Simulation summary

- perovskite (BaTiO<sub>3</sub>)_8 containing 1 Ba-site Sr and 1 Ti-site Zr, 1 SQS cell, stress = 0: DFT (LDA) (remark: not checked against measurements) energy with respect to 0.875 BaTiO<sub>3</sub> + 0.125 SrZrO<sub>3</sub> in their perovskite phases 7.9 meV per formula unit